Simulation summary

1. all-amorphous Al2O3-on-InGaZn4O7 stack, O vacancy with 2 N in place of 2 O beside it (charge +3; spin moment 1 μB; 1.3 Å into the amorphous Al2O3 from the interface; nearest its centre are Al at 1.2 Å, N at 1.6 Å and N at 1.9 Å) in a stack: PBEsol on HSE06 geometries (remark: atoms' shifts narrowly missed their lab check; one small model of the interface; includes a wider rearrangement of the stack; atoms move off their sites) initial-state Zn 2p binding-energy shift caused by the defect (one atom 2.8 Å from the defect's centre) 1.20 eV, initial-state Zn 2p binding-energy shift caused by the defect (one atom 3.0 Å from the defect's centre) 0.33 eV, initial-state O 1s binding-energy shift caused by the defect (one atom 3.1 Å from the defect's centre) -0.62 eV, initial-state Zn 2p binding-energy shift caused by the defect (one atom 3.2 Å from the defect's centre) 1.15 eV, initial-state O 1s binding-energy shift caused by the defect (one atom 3.3 Å from the defect's centre, the lower in value of 2 sorts there) 0.49 eV, initial-state O 1s binding-energy shift caused by the defect (one atom 3.3 Å from the defect's centre, the higher in value of 2 sorts there) 0.71 eV
2. all-amorphous SiO2-on-InGaZnO4 stack, O vacancy with added H (charge +3; 1.8 Å into the amorphous InGaZnO4 from the interface; nearest its centre are H at 0.0 Å, O at 1.0 Å and O at 1.8 Å) in a stack: PBEsol on HSE06 geometries (remark: atoms' shifts narrowly missed their lab check; one small model of the interface; includes a wider rearrangement of the stack; atoms move off their sites; the passivant doesn't stay bonded at the defect) initial-state Zn 2p binding-energy shift caused by the defect (one atom 3.1 Å from the defect's centre, the lower in value of 2 sorts there) 0.47 eV, initial-state Zn 2p binding-energy shift caused by the defect (one atom 3.1 Å from the defect's centre, the higher in value of 2 sorts there) 1.54 eV, initial-state O 1s binding-energy shift caused by the defect (one atom 3.1 Å from the defect's centre) 1.42 eV, initial-state O 1s binding-energy shift caused by the defect (one atom 3.3 Å from the defect's centre, the 3rd highest in value of 3 sorts there) 0.49 eV, initial-state O 1s binding-energy shift caused by the defect (one atom 3.3 Å from the defect's centre, the 2nd highest in value of 3 sorts there) 0.56 eV, initial-state O 1s binding-energy shift caused by the defect (one atom 3.3 Å from the defect's centre, the highest in value of 3 sorts there) 1.45 eV
3. amorphous Al2O3 on amorphous InGaZnO4, O vacancy with added F (charge +1; 2.3 Å into the amorphous InGaZnO4 from the interface; nearest its centre are F at 0.0 Å, Ga at 1.9 Å and Zn at 2.1 Å) in a stack: PBEsol on HSE06 geometries (remark: atoms' shifts narrowly missed their lab check; one small model of the interface) initial-state Zn 2p binding-energy shift caused by the defect (one atom 3.3 Å from the defect's centre) 0.26 eV, initial-state O 1s binding-energy shift caused by the defect (mean over 2 atoms 3.4 Å from the defect's centre) 0.26 eV